Compound  System  Functional  Remark  out-of-plane IR intensity per cell [km/mol]
amorphous SiO2 with 4.1 OH per nm²  band of the rock of CH3 bonded to O (mixed with the O-C stretch of CH3 bonded to O; 5 modes per cell) at the reacting site after the step O-H* + O-Hf(OMe)3* → (O)2Hf(OMe)2* + MeOH (earlier: Hf(OMe)4 monomer binds at O-H and loses OMe as MeOH), 1.5 nm² cell  rev-vdW-DF2  not checked against measurements; one small patch, and a learned potential made the glass; the product may have lower forms  43